Within LDA on r2SCAN+rVV10 geometries, a freestanding ZrO2 membrane with (111) faces and 5 cation layers, derived from the monoclinic P21/c polymorph (O → 2 Cl substitution, 1 per 49 Å² on each side) (remark: not checked against measurements) is found to have a surface energy γ (mean of both faces, relative to the crystal and free HCl and H2O at 0 K) of 0.96 J/m^2, a relative energy (references: monoclinic P21/c bulk, free HCl and free H2O, 0 K) of 294.9 meV per cation, a ΔE_rxn per O exchanged for 2 Cl (clean-slab reference, HCl consumed, H2O formed, negative if favored) of -1.736 eV and a size of the vacuum-level shift from one face to the other of 0.34 eV.